Task: estimate the WC result for AlAgPtRu (F4̄3m, #216) (remark: doubtful: the smearing may have much effect on the result).
Answer: net magnetic moment 0.00 μB/atom

Task: estimate the DFT (PBEsol) result for PbSr₄SeI₂ (P2/m, #10).
Answer: density of states within about 0.2 eV of the Fermi level 0.223 states/eV per atom

Task: estimate the HSE06 hybrid DFT result for SrBaGeS₄ (P2₁/m, #11) (-2.4% uniaxial strain parallel to [100]).
Answer: calculated band gap 3.69 eV

Task: estimate the DFT (PBEsol) result for SmLiSe₂ (R3̄m, #166).
Answer: net magnetic moment 1.25 μB/atom

Task: estimate the DFT (PBEsol) result for CoFe₂B₂ (P4/mbm, #127) (remark: doubtful).
Answer: magnetocrystalline anisotropy per volume (positive for an easy axis) -0.085 MJ/m³

Q: What does WC give for Nb₃Si₅C₈ (P3m1, #156)?
A: The density of states within about 0.4 eV of the Fermi level is 0.348 states/eV per atom.

Task: estimate the r2SCAN meta-GGA result for GaYAg₂GeO₆ (C2, #5) (external pressure of 6 GPa).
Answer: hole mass (harmonic mean over directions) 2.384 m_e

Task: estimate the r2SCAN meta-GGA result for Sn₃PbMg₄Ba₂ (P4̄m2, #115) (cell parameters taken from Ba₂Mg₄GaSn₃).
Answer: density of states within about 0.2 eV of the Fermi level 0.152 states/eV per atom

Task: estimate the rev-vdW-DF2 result for NbZrSe₂Te₂ (P3̄m1, #164) (remark: without LO-TO splitting).
Answer: highest zone-center phonon frequency 270 cm-1

Q: What does WC give for ZnNi3S4 (P-43m) (remark: doubtful: it includes the strain energy of another functional's geometry)?
A: The formation energy is -0.29 eV/atom.

Task: estimate the DFT (PBEsol) result for MnGaAl2 (I4/mmm).
Answer: orbital moment of the most magnetic element 0.007 μB

Task: estimate the HSE06 hybrid DFT result for Bi-IV.
Answer: density of states within about 0.2 eV of the Fermi level 0.458 states/eV per atom